Q: What does r²SCAN molecular dynamics give for one impact of a neutral 25 eV Xe atom on initially bare Si(100), with buckled dimers (p(2×2)), after adding 13.5 F per nm² (incident along the normal, on a line that passes 0.72 Å from F 1.0 Å above the top and 1.81 Å from Si 0.2 Å below the top, slab at 0 K) (remark: not checked against measurements; a longer run might end differently; one trajectory, not a mean)?
A: The number of the slab's bonds left broken (between the atoms that remain, after relaxing) is 3 and the number of new bonds in the slab (between the atoms that remain, after relaxing) is 3.